Relaxed structures from a DFT study of these cases:
- triisobutylaluminium adsorbed on a full inhibitor layer of (dimethylamino)trimethylsilane (bound by SiMe3(NMe2) → SiC5H14N* + ½ H2; 2.0 per nm²) on bare W(110)
- the reaction Al(iBu)3 → Al(iBu)2* + iBu* (Al(iBu)3 = triisobutylaluminium) at a full inhibitor layer of (dimethylamino)trimethylsilane (bound by SiMe3(NMe2) → SiC5H14N* + ½ H2; 2.0 per nm²) on bare W(110)
- the reaction Al(iBu)3 → C12H26Al* + H* (by C-H scission; Al(iBu)3 = triisobutylaluminium) at a full inhibitor layer of (dimethylamino)trimethylsilane (bound by SiMe3(NMe2) → SiC5H14N* + ½ H2; 2.0 per nm²) on bare W(110)
- the reaction [C5H14NSi]* + Al(iBu)3 → iBu* + [C5H14NSi]Al(iBu)2* (Al(iBu)3 = triisobutylaluminium) at a full inhibitor layer of (dimethylamino)trimethylsilane (bound by SiMe3(NMe2) → SiC5H14N* + ½ H2; 2.0 per nm²) on bare W(110)
- triisobutylaluminium adsorbed on a full inhibitor layer of (dimethylamino)trimethylsilane (bound by SiMe3(NMe2) → SiC5H14N* + ½ H2; 2.0 per nm²), less one molecule per cell, on bare W(110)
- the reaction Al(iBu)3 → Al(iBu)2* + iBu* (Al(iBu)3 = triisobutylaluminium) at a full inhibitor layer of (dimethylamino)trimethylsilane (bound by SiMe3(NMe2) → SiC5H14N* + ½ H2; 2.0 per nm²), less one molecule per cell, on bare W(110)

They can include metastable forms and reference structures, such as a clean host or a free molecule. Learned potentials proposed many of the starting structures, and made any amorphous part.

A slab (AlC27H69N3Si3W84), relaxed in r2SCAN+rVV10 with the first 42 atoms held:
187
Lattice="12.9382 0 0 -5.9863 11.47 0 0 0 30" pbc="T T F"
W 3.862 0.273 6
W 11.586 0.819 6
W 6.373 1.365 6
W 1.159 1.912 6
W 8.883 2.458 6
W 3.669 3.004 6
W -1.545 3.55 6
W 6.179 4.096 6
W 0.965 4.643 6
W 8.69 5.189 6
W 3.476 5.735 6
W -1.738 6.281 6
W 5.986 6.827 6
W 0.772 7.374 6
W 8.497 7.92 6
W 3.283 8.466 6
W -1.931 9.012 6
W 5.793 9.558 6
W 0.579 10.104 6
W -4.635 10.651 6
W 3.09 11.197 6
W 0 0 8.235
W 7.724 0.546 8.235
W 2.51 1.092 8.235
W 10.235 1.639 8.235
W 5.021 2.185 8.235
W -0.193 2.731 8.235
W 7.531 3.277 8.235
W 2.317 3.823 8.235
W 10.042 4.37 8.235
W 4.828 4.916 8.235
W -0.386 5.462 8.235
W 7.338 6.008 8.235
W 2.124 6.554 8.235
W -3.09 7.101 8.235
W 4.635 7.647 8.235
W -0.579 8.193 8.235
W 7.145 8.739 8.235
W 1.931 9.285 8.235
W -3.283 9.832 8.235
W 4.441 10.378 8.235
W -0.772 10.924 8.235
W 5.805 9.547 10.443
W 3.869 0.271 10.472
W 11.587 0.825 10.472
W 6.37 1.38 10.465
W 1.166 1.919 10.48
W 8.884 2.458 10.489
W 3.667 2.988 10.475
W -1.544 3.549 10.463
W 6.183 4.113 10.476
W 0.956 4.637 10.477
W 8.683 5.182 10.488
W 3.471 5.723 10.465
W -1.745 6.264 10.48
W 5.979 6.828 10.47
W 0.776 7.386 10.476
W 8.488 7.905 10.474
W 3.281 8.471 10.476
W -1.934 9.014 10.463
W 0.585 10.111 10.486
W -4.624 10.668 10.475
W 3.074 11.188 10.472
W 0.029 0.027 12.61
W 10.279 1.65 12.618
W 5.066 2.178 12.61
W 4.786 4.92 12.611
W -0.413 5.481 12.624
W 2.113 6.568 12.62
W -3.112 7.086 12.625
W 4.595 7.668 12.601
W -0.594 8.188 12.619
W 7.134 8.767 12.602
W -3.271 9.811 12.61
W 4.433 10.351 12.61
W -0.737 10.914 12.608
W 7.771 0.512 12.674
W 2.531 1.074 12.743
W -0.176 2.713 12.693
W 7.556 3.259 12.668
W 2.287 3.863 12.652
W 9.993 4.38 12.725
W 7.305 6.056 12.739
W 1.884 9.236 12.803
C 9.43 0.255 14.309
H 4.262 10.891 14.485
C 0.803 3.452 14.591
H 7.896 3.317 14.72
C 8.938 3.787 14.654
H 1.837 3.943 14.672
H 9.991 1.117 14.765
H 4.653 1.635 15.045
N 2.594 1.174 15.122
H 0.204 4.229 15.096
N 7.203 6.106 15.125
H 9.529 3.034 15.193
H 5.104 5.851 15.164
H -2.734 7.272 15.172
H 7.975 8.081 15.246
N 1.873 9.334 15.189
H 6.524 11.421 15.171
H 6.207 7.961 15.32
H -0.201 9.776 15.335
H 3.622 3.023 15.399
H 6.024 4.351 15.388
H 2.439 7.307 15.388
H 0.205 8.059 15.413
H -4.064 10.645 15.358
H -2.309 10.855 15.396
H 3.786 8.452 15.454
H 6.11 0.554 15.62
C 3.757 1.961 15.594
C 5.995 5.413 15.639
C 7.144 7.493 15.645
Si 1.062 1.969 15.695
Si 8.701 5.279 15.735
C 0.518 9.061 15.731
Si 2.392 11.016 15.687
C -3.26 11.292 15.715
C 2.754 8.286 15.767
C -0.273 0.694 15.965
H -1.903 5.987 16.02
C -2.857 6.52 15.963
H 11.716 1.219 16.096
C 6.949 0.561 16.309
H 7.281 1.6 16.406
H 3.938 1.795 16.665
H 5.907 5.534 16.726
H 7.178 7.506 16.743
H 0.519 9.104 16.831
H -3.28 11.338 16.814
H -0.062 0.153 16.895
H -3.009 7.056 16.908
H 2.692 8.283 16.863
H 4.44 10.297 16.976
C 3.508 10.825 17.188
H 6.622 0.212 17.293
H 0.569 6.868 17.308
C 1.412 2.544 17.456
H 2.155 3.339 17.502
H 7.61 3.892 17.546
C 8.35 4.694 17.495
H 9.757 0.352 17.556
H -0.086 5.263 17.624
H 1.656 5.519 17.629
H 4.896 7.704 17.765
H 0.493 2.925 17.909
H 9.28 4.311 17.927
C 0.696 5.969 17.913
H 2.998 10.304 18.003
H 1.759 1.719 18.086
H 8.011 5.506 18.148
H 6.511 9.639 18.086
H 5.244 3.933 18.543
H 5.981 6.769 18.764
C 5.079 7.396 18.803
H 3.995 1.84 19.054
C 6.621 9.38 19.142
H -0.847 7.874 19.164
H 1.74 8.164 19.24
H 7.507 8.744 19.236
H 5.724 1.653 19.387
C 0.632 6.311 19.398
H 2.838 3.946 19.532
H -1.549 6.278 19.452
Al 3.561 6.357 19.509
C 4.993 3.698 19.589
H 4.531 9.327 19.58
C 4.816 2.184 19.688
C -0.722 6.941 19.723
C 5.385 8.642 19.652
H 6.807 10.303 19.7
C 1.81 7.218 19.796
C 3.709 4.451 19.973
H 0.711 5.374 19.967
H 7.09 3.632 20.176
H 6.339 5.214 20.395
C 6.165 4.138 20.462
H 4.582 1.897 20.718
H -0.805 7.175 20.786
H 1.71 7.502 20.854
H 3.549 4.345 21.059
C 5.56 8.268 21.123
H 6.383 7.558 21.245
H 5.959 3.898 21.51
H 4.655 7.801 21.535
H 5.777 9.141 21.742

A slab (AlC27H69N3Si3W84), relaxed in r2SCAN+rVV10 with the first 42 atoms held:
187
Lattice="12.9382 0 0 -5.9863 11.47 0 0 0 30" pbc="T T F"
W 3.862 0.273 6
W 11.586 0.819 6
W 6.373 1.365 6
W 1.159 1.912 6
W 8.883 2.458 6
W 3.669 3.004 6
W -1.545 3.55 6
W 6.179 4.096 6
W 0.965 4.643 6
W 8.69 5.189 6
W 3.476 5.735 6
W -1.738 6.281 6
W 5.986 6.827 6
W 0.772 7.374 6
W 8.497 7.92 6
W 3.283 8.466 6
W -1.931 9.012 6
W 5.793 9.558 6
W 0.579 10.104 6
W -4.635 10.651 6
W 3.09 11.197 6
W 0 0 8.235
W 7.724 0.546 8.235
W 2.51 1.092 8.235
W 10.235 1.639 8.235
W 5.021 2.185 8.235
W -0.193 2.731 8.235
W 7.531 3.277 8.235
W 2.317 3.823 8.235
W 10.042 4.37 8.235
W 4.828 4.916 8.235
W -0.386 5.462 8.235
W 7.338 6.008 8.235
W 2.124 6.554 8.235
W -3.09 7.101 8.235
W 4.635 7.647 8.235
W -0.579 8.193 8.235
W 7.145 8.739 8.235
W 1.931 9.285 8.235
W -3.283 9.832 8.235
W 4.441 10.378 8.235
W -0.772 10.924 8.235
W 5.805 9.547 10.444
W 3.867 0.269 10.475
W 11.583 0.821 10.468
W 6.367 1.378 10.465
W 1.167 1.917 10.475
W 8.882 2.459 10.488
W 3.671 2.985 10.466
W -1.541 3.552 10.466
W 6.185 4.116 10.473
W 0.956 4.642 10.471
W 8.686 5.182 10.488
W 3.475 5.728 10.46
W -1.744 6.265 10.482
W 5.984 6.831 10.468
W 0.774 7.385 10.482
W 8.49 7.906 10.476
W 3.282 8.472 10.476
W -1.932 9.015 10.467
W 0.582 10.11 10.488
W -4.623 10.669 10.478
W 3.071 11.185 10.473
W 0.025 0.031 12.612
W 10.268 1.645 12.616
W 5.057 2.178 12.599
W 2.304 3.871 12.613
W 4.793 4.928 12.607
W 2.131 6.588 12.618
W -3.104 7.081 12.622
W 4.6 7.672 12.602
W -0.591 8.178 12.624
W 7.135 8.771 12.605
W -3.274 9.821 12.616
W 4.437 10.355 12.618
W -0.75 10.919 12.619
W 7.761 0.509 12.672
W -0.192 2.705 12.665
W 7.551 3.259 12.664
W 9.988 4.375 12.732
W -0.398 5.456 12.657
W 7.307 6.059 12.74
W 2.504 1.091 12.766
W 1.883 9.236 12.811
C 9.404 0.259 14.311
C 0.727 3.692 14.452
H 4.23 10.892 14.498
C 8.921 3.772 14.649
H 1.799 4.127 14.552
H 7.88 3.293 14.707
H 9.957 1.115 14.78
H 0.177 4.515 14.961
N 2.49 1.352 15.143
H 4.571 1.7 15.116
H 5.091 5.873 15.135
N 7.196 6.103 15.125
H 9.508 3.017 15.189
H -2.696 7.186 15.213
N 1.884 9.319 15.187
H 6.229 7.972 15.32
H 7.999 8.065 15.272
H -0.216 9.653 15.341
H 12.329 0.254 15.352
H 3.61 3.157 15.354
H 5.993 4.364 15.39
H 2.531 7.321 15.402
H 6.005 0.433 15.539
H 0.289 7.963 15.462
H 3.834 8.515 15.465
H -4.271 10.868 15.457
H -2.511 10.997 15.525
C 3.68 2.101 15.616
Si 0.961 2.228 15.602
C 5.972 5.429 15.627
C 7.154 7.488 15.654
C 0.546 8.989 15.747
Si 2.338 11.02 15.677
C 2.54 0.021 15.803
Si 8.669 5.243 15.753
C 2.807 8.313 15.775
C -2.877 6.46 16.015
C -0.394 1.039 16.082
H -1.942 5.903 16.135
C 6.832 0.507 16.241
H 11.626 1.621 16.215
H 7.096 1.566 16.323
H 3.813 1.987 16.699
H 5.865 5.567 16.708
H 7.171 7.491 16.753
H 0.558 9.055 16.843
H 2.502 0.126 16.897
H -3.062 7.018 16.939
H 2.736 8.314 16.869
H -0.154 0.573 17.044
H 4.397 10.435 17.015
H 2.108 3.816 17.138
H 6.51 0.157 17.227
C 3.431 10.908 17.203
C 1.355 3.034 17.292
H 7.534 3.824 17.507
C 8.281 4.621 17.491
H 9.611 0.455 17.557
H 3.209 5.871 17.586
H 0.426 3.478 17.659
H 0.844 6.429 17.75
H -0.723 7.241 17.817
H 4.769 7.89 17.844
H 9.201 4.219 17.928
H 1.705 2.278 18.001
H 2.942 10.37 18.021
H 7.938 5.417 18.159
H 4.479 5.028 18.439
C 0.038 6.744 18.421
H -0.899 4.828 18.464
H 5.104 3.046 18.558
C 3.521 5.546 18.589
H 3.486 1.235 18.858
H 5.879 7.06 18.937
C 4.944 7.629 18.89
H 5.981 1.603 19.067
H 0.454 7.484 19.113
C -0.549 5.571 19.198
H -2.543 6.449 19.33
C 5.236 2.339 19.379
Al 2.248 4.27 19.43
C 3.799 6.788 19.455
H 2.893 7.408 19.468
H 5.088 8.555 19.454
C 3.923 1.667 19.772
C -1.775 6.029 19.986
C 0.498 4.91 20.107
H 5.651 2.893 20.227
H -1.115 11.236 20.276
C 2.918 2.661 20.374
H -2.221 5.201 20.542
H 0.027 4.076 20.645
C 4.199 0.504 20.725
H 2.028 2.102 20.7
H -1.49 6.8 20.708
H 0.745 5.639 20.898
H 4.979 5.718 20.923
C 4.119 6.394 20.897
H -2.712 11.465 21.006
H 3.353 3.041 21.314
H 3.28 5.882 21.38
H 4.359 7.266 21.51
H 4.668 0.871 21.642

A slab (C15H42N3Si3W84), relaxed in r2SCAN+rVV10 with the first 42 atoms held:
147
Lattice="12.9382 0 0 -5.9863 11.47 0 0 0 25" pbc="T T F"
W 3.862 0.273 6
W 11.586 0.819 6
W 6.373 1.365 6
W 1.159 1.912 6
W 8.883 2.458 6
W 3.669 3.004 6
W -1.545 3.55 6
W 6.179 4.096 6
W 0.965 4.643 6
W 8.69 5.189 6
W 3.476 5.735 6
W -1.738 6.281 6
W 5.986 6.827 6
W 0.772 7.374 6
W 8.497 7.92 6
W 3.283 8.466 6
W -1.931 9.012 6
W 5.793 9.558 6
W 0.579 10.104 6
W -4.635 10.651 6
W 3.09 11.197 6
W 0 0 8.235
W 7.724 0.546 8.235
W 2.51 1.092 8.235
W 10.235 1.639 8.235
W 5.021 2.185 8.235
W -0.193 2.731 8.235
W 7.531 3.277 8.235
W 2.317 3.823 8.235
W 10.042 4.37 8.235
W 4.828 4.916 8.235
W -0.386 5.462 8.235
W 7.338 6.008 8.235
W 2.124 6.554 8.235
W -3.09 7.101 8.235
W 4.635 7.647 8.235
W -0.579 8.193 8.235
W 7.145 8.739 8.235
W 1.931 9.285 8.235
W -3.283 9.832 8.235
W 4.441 10.378 8.235
W -0.772 10.924 8.235
W 5.805 9.547 10.444
W 3.866 0.268 10.477
W 11.582 0.821 10.466
W 6.367 1.377 10.466
W 1.168 1.917 10.476
W 8.882 2.459 10.487
W 3.671 2.984 10.464
W -1.54 3.554 10.467
W 6.186 4.115 10.472
W 0.956 4.642 10.469
W 8.686 5.183 10.49
W 3.475 5.727 10.459
W -1.745 6.267 10.481
W 5.985 6.831 10.469
W 0.773 7.385 10.483
W 8.49 7.907 10.477
W 3.282 8.471 10.476
W -1.932 9.016 10.469
W 0.582 10.109 10.489
W -4.622 10.67 10.478
W 3.07 11.184 10.472
W 0.025 0.03 12.609
W 10.265 1.646 12.613
W 5.055 2.176 12.599
W 2.303 3.869 12.61
W 4.793 4.925 12.604
W 2.134 6.588 12.615
W -3.103 7.083 12.622
W 4.602 7.671 12.602
W -0.588 8.18 12.626
W 7.135 8.771 12.606
W -3.275 9.824 12.619
W 4.439 10.356 12.616
W -0.751 10.918 12.627
W 7.76 0.506 12.67
W -0.195 2.705 12.66
W 7.55 3.258 12.663
W 9.987 4.377 12.733
W -0.397 5.454 12.66
W 7.308 6.059 12.741
W 2.5 1.097 12.776
W 1.888 9.231 12.816
C 9.396 0.264 14.31
C 0.71 3.72 14.432
H 1.784 4.15 14.538
H 4.219 10.897 14.501
C 8.929 3.774 14.649
H 7.886 3.3 14.707
H 9.948 1.12 14.776
H 0.161 4.558 14.921
H 5.096 5.845 15.145
N 7.195 6.092 15.145
N 2.45 1.397 15.166
H 4.54 1.708 15.174
H 9.515 3.017 15.189
H -2.714 7.212 15.222
N 1.949 9.3 15.209
H 6.223 7.96 15.309
H 7.991 8.054 15.315
H 12.314 0.331 15.354
H 3.595 3.185 15.354
H 6.006 4.342 15.386
H 2.739 7.355 15.411
H 3.956 8.636 15.42
H -0.163 9.492 15.406
H 5.921 0.285 15.518
H 0.455 7.843 15.513
H -4.329 10.922 15.485
C 3.646 2.136 15.643
C 5.977 5.404 15.636
H -2.569 11.033 15.56
Si 0.941 2.306 15.657
C 7.137 7.476 15.672
Si 2.313 11.028 15.666
C 2.486 0.069 15.832
Si 8.682 5.245 15.752
C 2.959 8.366 15.77
C 0.649 8.882 15.798
C -2.873 6.474 16.018
C -0.431 1.116 16.09
H -1.929 5.929 16.113
C 6.756 0.455 16.194
H 6.952 1.532 16.191
H 11.585 1.696 16.197
H 3.751 2.051 16.733
H 5.868 5.525 16.722
H 7.122 7.478 16.772
H 2.444 0.178 16.925
H 2.932 8.374 16.867
H 0.678 8.953 16.895
H -3.05 7.02 16.951
H -0.218 0.653 17.059
H 4.365 10.565 17.06
H 6.476 0.157 17.21
H 2.034 3.949 17.232
C 3.379 11.005 17.217
C 1.304 3.141 17.31
H 9.515 0.571 17.538
H 7.578 3.803 17.505
C 8.319 4.606 17.491
H 0.37 3.578 17.679
H 9.247 4.199 17.905
H 2.893 10.48 18.044
H 1.652 2.439 18.073
H 7.984 5.391 18.174

A slab (AlC27H69N3Si3W84), relaxed in r2SCAN+rVV10 with the first 42 atoms held:
187
Lattice="12.9382 0 0 -5.9863 11.47 0 0 0 30" pbc="T T F"
W 3.862 0.273 6
W 11.586 0.819 6
W 6.373 1.365 6
W 1.159 1.912 6
W 8.883 2.458 6
W 3.669 3.004 6
W -1.545 3.55 6
W 6.179 4.096 6
W 0.965 4.643 6
W 8.69 5.189 6
W 3.476 5.735 6
W -1.738 6.281 6
W 5.986 6.827 6
W 0.772 7.374 6
W 8.497 7.92 6
W 3.283 8.466 6
W -1.931 9.012 6
W 5.793 9.558 6
W 0.579 10.104 6
W -4.635 10.651 6
W 3.09 11.197 6
W 0 0 8.235
W 7.724 0.546 8.235
W 2.51 1.092 8.235
W 10.235 1.639 8.235
W 5.021 2.185 8.235
W -0.193 2.731 8.235
W 7.531 3.277 8.235
W 2.317 3.823 8.235
W 10.042 4.37 8.235
W 4.828 4.916 8.235
W -0.386 5.462 8.235
W 7.338 6.008 8.235
W 2.124 6.554 8.235
W -3.09 7.101 8.235
W 4.635 7.647 8.235
W -0.579 8.193 8.235
W 7.145 8.739 8.235
W 1.931 9.285 8.235
W -3.283 9.832 8.235
W 4.441 10.378 8.235
W -0.772 10.924 8.235
W 5.798 9.558 10.449
W 3.868 0.27 10.468
W 11.595 0.818 10.465
W 6.374 1.376 10.46
W 1.164 1.913 10.471
W 8.888 2.462 10.477
W 3.662 2.982 10.486
W -1.532 3.579 10.474
W 6.177 4.108 10.469
W 0.964 4.643 10.488
W 8.69 5.189 10.482
W 3.465 5.725 10.464
W -1.744 6.276 10.496
W 5.976 6.828 10.455
W 0.756 7.343 10.506
W 8.487 7.908 10.468
W 3.278 8.471 10.467
W -1.942 9.007 10.453
W 0.587 10.109 10.481
W -4.623 10.671 10.486
W 3.083 11.199 10.479
W 10.296 1.658 12.588
W 5.114 2.175 12.625
W -0.184 2.688 12.615
W 7.554 3.259 12.644
W 2.348 3.824 12.645
W 4.788 4.897 12.618
W 4.566 7.688 12.569
W 7.117 8.767 12.601
W -3.266 9.779 12.59
W -0.702 10.908 12.564
W 6.971 11.428 12.639
W 7.804 0.527 12.716
W 9.963 4.393 12.736
W 7.262 6.081 12.669
W 2.082 6.513 12.678
W -3.11 7.09 12.651
W -0.577 8.161 12.661
W 1.884 9.242 12.679
W 4.399 10.36 12.657
W 2.587 1.059 12.787
W -0.461 5.432 12.904
C 9.473 0.456 14.382
C 1.413 2.617 14.385
H 10.22 1.296 14.581
H 0.357 2.959 14.579
C 8.757 3.962 14.641
H 4.177 10.993 14.558
H 7.739 3.439 14.654
H 1.993 3.524 14.745
H 4.804 5.535 14.779
H 6.803 10.89 14.761
H 5.125 1.217 14.912
H -2.67 7.027 14.938
N 3.123 0.587 15.037
N 6.836 6.111 14.993
H -3.328 9.989 15.008
H 7.199 8.209 15.072
H -1.586 10.373 15.06
H 11.508 2.519 15.206
H 9.334 3.227 15.206
H 5.931 4.195 15.232
C -0.522 5.129 15.159
H 2.714 5.972 15.21
H 5.493 7.732 15.165
Al 0.931 7.887 15.161
H -0.701 6.2 15.311
H 3.981 2.495 15.427
H 0.532 4.963 15.412
C 5.705 5.25 15.375
H 2.549 9.52 15.37
C -2.573 10.681 15.423
C 4.227 1.436 15.522
C 6.506 7.463 15.483
Si 1.574 1.226 15.62
H 0.942 10.267 15.647
Si 8.378 5.472 15.674
C -5.769 11.427 15.664
C -3.397 6.92 15.763
H 3.361 7.467 15.787
H 6.845 1.817 15.88
C 2.488 6.811 15.889
H -3.93 7.865 15.861
H -2.418 4.717 16.019
H -1.399 8.425 16.018
Si 8.752 0.303 16.132
H 12.271 0.392 16.135
C 1.94 10.122 16.063
C -1.343 2.927 16.215
C -1.39 4.436 16.227
H -5.419 10.613 16.312
H 5.412 5.427 16.416
H -2.583 10.575 16.513
H 4.471 1.208 16.568
H 6.547 7.513 16.582
C -0.491 8.223 16.589
C 7.555 1.613 16.682
H -0.408 2.579 16.653
H -2.781 6.814 16.656
H 4.706 9.806 16.659
H 10.796 2.507 16.824
H 1.827 4.248 16.822
H 8.036 2.55 16.949
H -0.638 7.208 16.963
H 1.885 9.643 17.035
H 3.56 4.465 17.06
C 2.402 6.278 17.341
N 9.989 0.2 17.358
C 2.572 4.769 17.424
C 1.853 1.563 17.455
C 8.039 5.077 17.49
H -0.38 10.173 17.549
H 7.01 1.246 17.558
C 4.674 10.403 17.575
H 2.678 2.238 17.666
H 7.197 4.403 17.657
C -1.096 4.855 17.677
H 1.416 6.51 17.758
C -0.543 9.125 17.839
H -2.748 9.179 17.806
H 2.092 0.594 17.909
H 8.925 4.621 17.942
H -0.033 4.75 17.904
H -1.385 5.879 17.907
H 4.452 6.655 17.942
H 5.708 10.558 17.905
H 0.972 1.943 17.973
H 7.846 6 18.046
C 3.439 6.94 18.244
H 3.381 8.025 18.184
H -1.642 4.205 18.369
H 4.172 9.813 18.355
H 9.438 1.914 18.458
H 2.472 4.415 18.455
C -1.926 9.028 18.507
C 9.964 0.97 18.587
H 1.506 8.798 18.593
H 10.986 1.201 18.916
H -2.059 8.03 18.936
C 0.471 8.765 18.926
H 3.305 6.65 19.29
H 0.285 7.748 19.286
H -2.029 9.752 19.322
H 9.472 0.42 19.405
H 0.375 9.439 19.781

A slab (AlC27H69N3Si3W84), relaxed in r2SCAN+rVV10 with the first 42 atoms held:
187
Lattice="12.9382 0 0 -5.9863 11.47 0 0 0 30" pbc="T T F"
W 3.862 0.273 6
W 11.586 0.819 6
W 6.373 1.365 6
W 1.159 1.912 6
W 8.883 2.458 6
W 3.669 3.004 6
W -1.545 3.55 6
W 6.179 4.096 6
W 0.965 4.643 6
W 8.69 5.189 6
W 3.476 5.735 6
W -1.738 6.281 6
W 5.986 6.827 6
W 0.772 7.374 6
W 8.497 7.92 6
W 3.283 8.466 6
W -1.931 9.012 6
W 5.793 9.558 6
W 0.579 10.104 6
W -4.635 10.651 6
W 3.09 11.197 6
W 0 0 8.235
W 7.724 0.546 8.235
W 2.51 1.092 8.235
W 10.235 1.639 8.235
W 5.021 2.185 8.235
W -0.193 2.731 8.235
W 7.531 3.277 8.235
W 2.317 3.823 8.235
W 10.042 4.37 8.235
W 4.828 4.916 8.235
W -0.386 5.462 8.235
W 7.338 6.008 8.235
W 2.124 6.554 8.235
W -3.09 7.101 8.235
W 4.635 7.647 8.235
W -0.579 8.193 8.235
W 7.145 8.739 8.235
W 1.931 9.285 8.235
W -3.283 9.832 8.235
W 4.441 10.378 8.235
W -0.772 10.924 8.235
W 5.793 9.556 10.445
W 3.869 0.266 10.471
W 11.596 0.82 10.463
W 6.374 1.377 10.458
W 1.169 1.912 10.475
W 8.89 2.464 10.476
W 3.662 2.979 10.486
W -1.528 3.583 10.479
W 6.179 4.111 10.469
W 0.965 4.641 10.49
W 8.689 5.188 10.481
W 3.465 5.725 10.464
W -1.744 6.275 10.494
W 5.973 6.827 10.452
W 0.754 7.344 10.51
W 8.487 7.908 10.466
W 3.276 8.471 10.469
W -1.938 9.006 10.453
W 0.589 10.11 10.485
W -4.623 10.67 10.481
W 3.083 11.2 10.478
W 10.301 1.67 12.585
W 5.107 2.172 12.617
W -0.171 2.687 12.624
W 7.551 3.26 12.642
W 2.358 3.816 12.649
W 4.791 4.897 12.618
W -3.118 7.082 12.636
W 4.565 7.685 12.576
W 7.096 8.766 12.584
W -3.283 9.781 12.591
W -0.702 10.921 12.572
W 6.952 11.437 12.621
W 7.805 0.53 12.71
W 9.964 4.397 12.743
W 7.259 6.079 12.674
W 2.085 6.512 12.677
W -0.572 8.167 12.662
W 1.884 9.24 12.687
W 4.397 10.362 12.657
W 2.58 1.062 12.806
W -0.455 5.43 12.912
C 9.486 0.48 14.376
C 1.49 2.586 14.403
H 10.218 1.334 14.58
H 0.422 2.916 14.573
C 8.771 3.937 14.647
H 4.203 11.033 14.557
H 7.738 3.444 14.655
H -4.005 9.893 14.665
H 2.054 3.48 14.801
H 4.83 5.55 14.819
H 6.756 10.911 14.788
H -3.586 7.632 14.86
H -2.207 9.803 14.942
N 2.952 0.264 15.048
N 6.871 6.098 15.015
H 5.056 0.24 15.118
H 9.329 3.189 15.218
H 5.941 4.19 15.226
C -0.479 5.151 15.171
H 2.666 5.891 15.237
H 5.575 7.758 15.203
Al 0.972 7.882 15.196
H 7.293 8.18 15.155
C -3.139 10.292 15.245
H 11.613 2.53 15.272
H 2.827 9.489 15.338
H 0.564 4.931 15.426
C 5.733 5.245 15.398
H -0.596 6.229 15.356
H 4.33 1.802 15.516
C 6.571 7.449 15.534
H 1.141 10.078 15.536
C 4.218 0.72 15.641
Si 1.553 1.18 15.633
H 6.667 1.596 15.634
C 0.088 0.033 15.688
Si 8.417 5.453 15.681
H -2.36 6.71 15.732
C -3.413 6.95 15.714
H 3.409 7.372 15.724
C 2.512 6.764 15.892
H 12.123 0.539 16.026
H -2.403 4.667 15.95
C 2.13 10.018 16.002
Si 8.695 0.304 16.094
C -1.373 4.468 16.225
H -1.33 8.5 16.156
C -1.232 2.969 16.268
H -3.346 10.013 16.283
H 5.462 5.399 16.448
H 7.276 10.731 16.431
C 7.322 1.491 16.499
H -3.627 7.546 16.61
H 6.593 7.467 16.635
H 4.273 0.465 16.707
H -0.261 2.701 16.685
C -0.393 8.288 16.673
H 7.696 2.481 16.75
H 10.951 2.515 16.909
H 4.752 10.018 16.905
H 1.783 4.276 16.96
H 2.078 9.534 16.971
H 3.534 4.423 17.075
H -0.555 7.307 17.125
N 9.824 0.378 17.418
H 6.75 1.116 17.354
C 1.932 1.544 17.442
C 2.476 6.293 17.368
C 2.588 4.78 17.496
C 8.107 5.024 17.493
H -0.003 10.271 17.494
H 2.802 2.18 17.589
H 7.29 4.316 17.645
C -1.18 4.984 17.659
H -1.628 5.965 17.817
H 1.519 6.578 17.818
C 4.601 10.667 17.772
H 2.145 0.578 17.916
H 9.009 4.588 17.932
H -0.12 5.051 17.915
H 4.558 6.556 17.915
C -0.298 9.277 17.857
H -2.424 9.803 17.873
H 1.098 1.988 17.986
H 3.612 8.029 18.038
H 7.879 5.923 18.074
C 3.578 6.951 18.197
H 5.591 10.943 18.154
H 9.104 2.143 18.318
H -1.646 4.297 18.373
H 2.541 4.46 18.543
C 9.642 1.232 18.575
H 1.706 8.709 18.582
C -1.657 9.429 18.55
H 4.099 10.08 18.557
H -1.997 8.46 18.93
C 0.69 8.85 18.942
H 10.615 1.528 18.989
H 3.441 6.767 19.267
H 9.085 0.725 19.379
H 0.371 7.898 19.379
H -1.597 10.118 19.399
H 0.722 9.588 19.748
